First-principles data

crystal & system & functional & remark & result \\
\hline
non-crystalline SiO2 with 4.1 surface OH groups per square nanometer & reaction O-H* + SiH2(NEt2)2 → O-SiH(NEt2)2* + H2 (SiH2(NEt2)2 = bis(diethylamino)silane), 1.45 nm² cell & rev-vdW-DF2//r2SCAN+rVV10 & not checked against measurements; one patch of a glass that a learned potential made; the slab has a lower form & reaction energy (from the separated reactants to the adsorbed products) -1.93 eV; reaction energy (from the separated reactants to the separated products) -1.87 eV; desorption energy of the gaseous product 0.06 eV \\
clean Ru(0001) & reaction Ru(EtCp)2 → C14H17Ru* + H* (by C-H scission; Ru(EtCp)2 = bis(ethylcyclopentadienyl)ruthenium) at a full inhibitor layer of C6H6 (bound by C6H6 → C6H6*; 2.5 per nm²), 1.57 nm² cell & r2SCAN+rVV10 & includes a rearrangement of the surface; the inhibitors move aside, over an unknown barrier & Bader charge of the reacting Ru atom at the transition state 0.07 e; Bader charge of the reacting C atom at the transition state -0.25 e; Bader charge of the reacting H atom at the transition state 0.00 e \\
5-cation-layer free-standing (111) slab of cubic P-43m HfO2 & with 2 H2O taken up on each face per 44 Å² cell & r2SCAN+rVV10 & not checked against measurements; the film left that phase as it relaxed, and what it became depends on the search & excess energy per surface area (mean of both faces, relative to the crystal and free H2O at 0 K) 0.276 J/m²; energy relative to the bulk monoclinic (P21/c) phase and free H2O at 0 K 228.7 meV per cation \\
a-InGaZnO4 model prepared by cooling at 3 K/ps & In atom (neighbours O at 2.05, 2.07, 2.13, 2.30, 2.39 and 2.51 Å; nearest metal Zn at 2.94 Å; 2.57 Å from the defect) at an O vacancy (charge +2; the missing O was bonded to 3 In; nearest metals In at 2.3 Å, In at 2.6 Å, In at 2.7 Å, Ga at 2.8 Å and Ga at 3.1 Å) & r2SCAN ΔSCF & not checked against measurements; a learned potential made the glass; without the cell's charged background, about 0.2 eV higher per unit of positive charge & core-level In 3d binding-energy shift (relative to its element's mean in the defect-free film) 0.63 eV \\